DFT results

## (001) MgHfSb surface [P4/nmm, #129], 14.7-Å-thick slab
HSE12 results
remark: doubtful: it includes the strain energy of another functional's geometry
surface formation energy: 0.61 J m-2

## (110) RhPdZnGa surface [P4mm, #99], 10.7-Å-thick slab
HSE12 results
remark: doubtful: it includes the strain energy of another functional's geometry
surface formation energy: 1.43 J m-2

## UBC [Cmcm], (100) surface, 9.0 Å film
MACE-MPA-0 (machine-learned potential) results
surface formation energy: 2.52 J m-2

## (001) HfPtGe surface [Pnma, #62], 7.6-Å-thick slab
PET-OMAD-S (machine-learned potential) results
surface formation energy: 2.02 J m-2

## (001) PtSbAs surface [P2₁/c, #14], 9.4-Å-thick slab
r2SCAN results
surface formation energy: 0.84 J m-2

## (100) Pd₂ZnIn₂ surface [P4/mbm, #127], 10.3-Å-thick slab
PBEsol results
surface formation energy: 1.46 J m-2

## (110) RuCuAl₂ surface [Fm-3m, #225], 10.5-Å-thick slab
r2SCAN results
surface formation energy: 1.55 J m-2

## (111) CuSn₂ surface [Fm-3m, #225], 7.4-Å-thick slab
PBEsol results
surface formation energy: 0.54 J m-2